Computed values

SG4 gives Ga4NbVP2O16 [I-4] a mean electron mass of 5.56 m_e.

MACE-MPA-0 (machine-learned potential) gives InPt$_2$Ba [P6$_3$/mmc, hexagonal] an elastic constant C44 of 16.73 GPa, a Poisson's ratio (Hill average) of 0.311, a longitudinal speed of sound in a polycrystal of 3.084 km/s, a transverse speed of sound in a polycrystal of 1.613 km/s and an elastic Debye temperature of 180.8 K.

PBEsol predicts that Li5AgI6 [P31m] has a volume of 32.0 Å³/atom.

HSE06 gives Cu$_2$ScCaGe$_2$(11$\bar{2}$0) surface [P$\bar{3}$m1, trigonal] (6.3 Å thick) a work function of 4.24 eV.

r2SCAN+rVV10 gives the (110) surface of RuNi4 [I4/m] (11.9 Å film) a density of states within about 0.2 eV of the Fermi level of 1.542 states/eV per atom.

r2SCAN predicts that W incorporated on the Sc sublattice (5-fold site) in AlRu$_2$Sc$_8$ [Cm, monoclinic] (1 of 24 replaced) (remark: doubtful: the average over energy may be far from the value at the Fermi level itself, and can even change the other way) has a density of states within about 0.4 eV of the Fermi level of 0.747 states/eV per atom.

HISS predicts that La substituting for Y (site 3 of 3) in Mg4Y5Ag [P4/mmm] (1 in 20) has a density of states within about 0.4 eV of the Fermi level of 0.727 states/eV per atom.

r2SCAN gives Cd incorporated on the Bi sublattice (site 2 of 4) in a sheet of Bi$_4$Sb$_2$S$_2$Te$_7$ (with 12.5% cadmium) a height between the outermost atoms of 7.692 Å, a mean distance from the doped site to its 6 nearest neighbours of 2.989 Å and a change in area per atom of -0.196 %.

HSE06 gives a neutral Ga vacancy (6-fold site) in Y3Cu2Ga7 [R-3m] (48-atom cell, from the pure elements) (remark: doubtful: it includes the strain energy of another functional's geometry) a defect formation energy of 1.48 eV.

revTPSS predicts that a neutral Ti-on-Bi antisite in Ti4GeC2Bi [P-6m2] (32-atom cell, from the pure elements) (remark: doubtful: it includes the strain energy of another functional's geometry) has a defect formation energy of -0.10 eV.

HSE06 predicts that a neutral vacancy on the Ti sublattice (site 4 of 4) in Ti$_6$NbZrSi$_8$ [P2/m, monoclinic] (pure-element reservoirs, 32-atom supercell) (remark: doubtful: it includes the strain energy of another functional's geometry) has a defect formation energy of 2.05 eV.

HSE06 gives PtCo$_3$(100) surface [I4/mmm, tetragonal] (7.2 Å thick) (remark: doubtful: the cells may be in different spin or electronic states, so their differences needn't come from the stated change) a work function of 4.47 eV.

MACE-MPA-0 (machine-learned potential) predicts that BiSr$_3$S$_4$ [I4/mmm, tetragonal] has a bulk modulus of 50 GPa.

PBEsol gives Li incorporated on the Co sublattice (next to 3 B) in tau-Co$_{23}$B$_6$ (1 of 23 replaced) a substitution energy of 0.72 eV.

GW (G0W0@r2SCAN) gives HfSiC$_2$(010) surface [Pmc2$_1$, orthorhombic] (12.4 Å thick) a calculated smallest direct gap of 1.092 eV.

r2SCAN gives a neutral Cd vacancy in CdNiC2O6 [R-3] (40-atom cell) a net spin moment of the cell of 6 μB and a largest spin moment on one atom of 1.667 μB.

mBEEF predicts that AgScTe$_2$(001) surface [P$\bar{4}$2$_1$m, tetragonal] (13.7 Å thick) has an electron affinity of 4.29 eV.

MS-PBEl predicts that a neutral native Ge interstitial in VMgGe [P4/nmm, tetragonal] (pure-element reservoirs, 24-atom supercell) (remark: doubtful: it includes the strain energy of another functional's geometry) has a defect formation energy of 2.37 eV.

HSE06 gives MoCsO$_3$ [P2$_1$/m, monoclinic] a net moment of 0.20 μB/atom.

HSE06 predicts that Mg incorporated on the Co sublattice (site 1 of 2) in Co$_2$Ca$_3$O$_6$ [R$\bar{3}$c, rhombohedral] (1 of 8 replaced) has a calculated gap between filled and empty levels of 1.752 eV, a net spin moment of the cell of 13 μB and a largest spin moment on one atom of 3.024 μB.

AM05 gives CoRhMnTi(110) surface [F$\bar{4}$3m, cubic] (8.4 Å thick) (remark: doubtful) a density of states within about 0.2 eV of the Fermi level of 0.704 states/eV per atom, a spin polarisation near the Fermi level of -1.92 % and a largest spin moment on one atom of 3.767 μB.

HSE06 predicts that a neutral Sn vacancy in Nb5MoSn2 [P-4m2] (32-atom cell) has a density of states within about 0.4 eV of the Fermi level of 0.766 states/eV per atom.

MS1 gives TlCsTeSe$_2$(001) surface [C2/m, monoclinic] (9.0 Å thick) (remark: doubtful) a work function of 3.41 eV.

SOGGA predicts that a neutral native Si interstitial in TiSi$_3$O$_8$ [P3, trigonal] (simulation box of 36 atoms) has a calculated widest gap near the Fermi level of 2.581 eV and a calculated gap between filled and empty levels of 1.068 eV.